First-principles data

ordered Sc₀.₇₅In₀.₂₅N in Pmmm, No. 47, neutral missing N atom (site 2 of 3), cell size N_atoms = 32 by DFT-LDA -> mean radial shift ⟨Δr⟩ of the defect's first neighbours (negative if inward) 0.026 angstrom, max. displacement of host atoms 0.141 angstrom
scotlandite (lead sulfite), (010) surface, 8.1 Å thick by DFT (PBE) -> ionization potential 6.07 eV
Ge13Si3 in Cm by optB88-vdW -> computed HOMO-LUMO energy gap ΔEHL 0.000 eV
HfZr₂CN₂ in P3m1, No. 156 by DFT (PBEsol) -> density of electronic states g(E) within roughly 0.4 eV on either side of the Fermi level 0.290 states/eV per atom